Computed values

A15 AlNb₃ [No. 223], Rh replacing Nb, substitution level 1/24
functional: DFT-HSE06
density of states within about 0.4 eV of the Fermi energy: 0.806 states/eV per atom

CrMo₇ [No. 166], Cu replacing Cr, substitution level 1/4
functional: DFT-r2SCAN
density of states within about 0.4 eV of the Fermi energy: 0.635 states/eV per atom